## alpha-quartz SiO2, defect pair of nitrogen replacing oxygen and tin replacing silicon, charge -1, C1 symmetry
RPBE at r2SCAN's lattice results
length of the defect's N-Si bond: 1.653 angstrom

## Si(OH)3-OSiH3 + 2 HF reaction (aqueous, Si-O cleavage, SiO2 cluster model), 3 further explicit waters, etchant at 1 mol/L, its parts already together, associative path
r2SCAN-D4/SMD//B3LYP-D4 results
remark: this method missed its lab check
Gibbs energy of activation at 25 °C taken as the largest increase from the reactants or any preceding minimum: 51.8 kJ/mol
log10 of the reaction rate per bond in 1/s from the Eyring equation at 25 °C with the preassociated etchant complex at 1 M: 3.7